DFT results

amorphous Ga2O3, O atom (bonded to 3 Ga; 3.90 Å from the defect) at an O vacancy holding one H (charge +1; as H on metal; the missing O was bonded to 3 Ga; nearest metals Ga at 1.8 Å, Ga at 2.0 Å, Ga at 2.3 Å, Ga at 3.1 Å and Ga at 3.2 Å) by DFT (r2SCAN) (remark: such values missed their lab check; a learned potential made the glass) → ¹⁷O C_Q 4.51 MHz, asymmetry ηQ of the quadrupole coupling tensor 0.36
underdense amorphous InGaZnO4 of density 5.24 g/cm³, In atom (bonded to 5 O and 1 H; to 6 O without the defect; 2.19 Å from the defect) at an O vacancy holding one H (charge +1; as H on metal; the missing O was bonded to 2 In and 2 Zn; nearest metals In at 2.0 Å, Zn at 2.2 Å, In at 2.2 Å, Zn at 2.3 Å and Ga at 3.4 Å) by LAK on r2SCAN geometries (remark: such values missed their lab check, which had only other elements; a learned potential made the glass; the sign means little, as η is near 1) → ¹¹⁵In quadrupolar coupling constant C_Q 245 MHz
gas-phase electron-impact dissociative ionization NiFCl + e⁻ → Cl⁺ + NiF + 2e⁻ by B2GP-PLYP-D3(BJ)//ωB97X-D3(BJ) (remark: not checked against measurements) → thermochemical reaction threshold ΔE(0 K) 16.61 eV
monoclinic hafnia (P2_1/c), Li replacing Hf (LiHf), charge state -3, free-carrier scattering neglected, defect concentration 1×10²⁰ cm⁻³, lattice parameters a < b < c by PBEsol (partly with r2SCAN force constants) + T-matrix and Boltzmann transport (remark: the same calculation in r2SCAN missed its lab check on dopants that give free carriers; the defect's scattering is probably a little low; the host's anharmonic force constants fit less well than usual; rough, as an atom is too loosely held to be harmonic) → κL along a at room temperature 9.18 W/m·K, κL along b at room temperature 10.5 W/m·K, phonon thermal conductivity normal to the (001) plane at room temperature 8.10 W/m·K
OH-terminated amorphous Al2O3 (7.2 OH nm⁻²), reaction C5H15N2OSi* + H* → C5H16N2OSi at a full inhibitor layer of tris(dimethylamino)(methyl)silane (bound by SiMe(NMe2)3 + H* → SiC5H15N2* + C2H7N; 1.8 per nm²), 1.11 nm² periodic slab model by transition-state theory on HSE06-D3(BJ)//r2SCAN+rVV10 (remark: r2SCAN+rVV10 missed its lab check on layers' densities and losses; one patch of a glass that a learned potential made; the slab has a lower form) → forward activation energy from the Arrhenius equation at 250 °C 0.69 eV, log10(kf/s⁻¹) at 250 °C 7.4, log kb (base 10, backward reaction, s⁻¹) at 250 °C 12.8, Ea for desorption of the gaseous product (Arrhenius, 250 °C) 1.25 eV, log10 of the rate coefficient for desorption of the gaseous product in s⁻¹ at 250 °C 6.7
amorphous Si3N4, surface groups: 4.3 NH2/nm² + 4.3 NH/nm², reaction Mo(CO)6 → Mo(CO)5* + CO at a full inhibitor layer of butyltrihydroxysilane (bound by Si(nBu)(OH)3 + NH2* → SiC4H11O3* + NH3; 3.4 per nm²), less one molecule per cell,, 1.16 nm² periodic slab model by HSE06-D3(BJ)//r2SCAN+rVV10 (remark: not checked against measurements; from a constrained structure, not a true saddle; its edge-sharing tetrahedra may be unusually reactive; one patch of a glass that a learned potential made; the reference layer relaxed to a lower form; the slab has a lower form) → apparent activation energy relative to the separated reactants 0.81 eV, Ea from the adsorbed state 1.68 eV, TS energy on the inhibited surface relative to that on the uninhibited surface, each at its best site 0.33 eV
LaCl3(AsH3)⁺ → AsH3⁺ + LaCl3 (gas phase) by ωB97M-V//ωB97X-D3(BJ) (remark: not checked against measurements) → dissociation energy at 0 K 1.07 eV
amorphous In-Ga-Zn oxide (In:Ga:Zn = 2:3:1), metal with a share of the trapped electrons at interstitial H (charge -1; with two electrons trapped on metals) by HSE06 on r2SCAN geometries (remark: such values missed their lab check; a learned potential made the glass; some sites may ionize in a larger cell; some sites include a lasting rearrangement of the glass; most sites are probably less stable than at charge +1) → mean abs(C_Q) of ⁷¹Ga for 7 sites with Ga as that atom 23.3 MHz, minimum absolute ⁷¹Ga quadrupolar coupling constant C_Q among 7 sites where that atom is Ga 14.2 MHz, absolute ⁷¹Ga C_Q (highest of 7 sites where that metal is Ga) 39.2 MHz, 1σ site-to-site scatter of the unsigned ⁷¹Ga quadrupole coupling C_Q (e²qQ/h) for 7 sites where the atom in question is Ga 8.9 MHz